Q: What does r2SCAN+rVV10//rev-vdW-DF2 give for the reaction Ru(tmm)* → Ru(CH2C(CH)CH2)* + H* on Ru(0001) precovered with 11.8 O per nm² (1.02 nm² cell, tmm: trimethylenemethane) (remark: the same calculation in rev-vdW-DF2 missed its lab check on clean surfaces' barriers; the layer rearranges into a higher form than its reference, and a lower one may exist)?
A: The forward activation barrier from the adsorbed reactant is 1.70 eV and the reverse Ea relative to isolated adsorbed products is 0.77 eV.

Task: estimate the RPBE//rev-vdW-DF2 result for the reaction cyclo[C(CH2CH3)CH2CH2CHCH]* → EtCpH* + H* on Mo(110) (EtCpH: 1-ethylcyclopentadiene).
Answer: forward activation barrier from the adsorbed reactant 0.22 eV

Task: estimate the RPBE//rev-vdW-DF2 result for the reaction Co(CH2CHCH2)(CO)* → Co(CH2CHCH2)* + CO* on Si-terminated CoSi2(111).
Answer: forward activation barrier from the adsorbed reactant 0.33 eV

Task: estimate the r2SCAN+rVV10//rev-vdW-DF2 result for *CH₃O → *HCHO + *H on Al₃Ti(110) (Al-terminated) (remark: the same calculation in rev-vdW-DF2 missed its lab check).
Answer: forward activation barrier from the adsorbed reactant 1.53 eV

Q: What does r2SCAN+rVV10//rev-vdW-DF2 give for the reaction SiH2F2* → SiH2F* + F* on Si-terminated NiSi2(111) (remark: the same calculation in rev-vdW-DF2 missed its lab check)?
A: The forward activation barrier from the adsorbed reactant is 0.97 eV and the ETS − E(gas-phase reactant) is 0.73 eV.

Task: estimate the rev-vdW-DF2 result for the dissociation of adsorbed COH into adsorbed CO and H on Ir(211) (remark: this method missed its lab check).
Answer: forward activation barrier from the adsorbed reactant 0.42 eV

Task: estimate the rev-vdW-DF2 result for the reaction (EtCp)* → cyclo[C(CHCH3)CHCHCHCH]* + H* on Ru/Si-terminated CsCl-type RuSi(110) (remark: this method missed its lab check).
Answer: forward activation barrier from the adsorbed reactant 0.56 eV

Q: What does RPBE//rev-vdW-DF2 give for the reaction CH3CO* → CH3C* + O* on W(110)?
A: The forward activation barrier from the adsorbed reactant is 0.14 eV.